Simulation summary

formula, space group, system, method, result
BaSrCaH4Cl2, "I4mm, #107", -, DFT (r2SCAN), ρ 3.33 g/cm^3; energy relative to the most stable decomposition products 36 meV/atom; cohesive energy (E_coh) 3.40 eV/atom
RuRh3P3, "Pnma, #62", -, DFT (r2SCAN), volume per atom 14 A^3/atom
LiAgB2S4, "I-4, #82", (1 2 1) face, DFT (r2SCAN), surface energy σ 0.4 J m-2
CaSn2Te3, "I4/mmm, #139", -, hybrid DFT (HSE06), calculated smallest direct gap 0.74 eV; calculated Eg^SOC 0.57 eV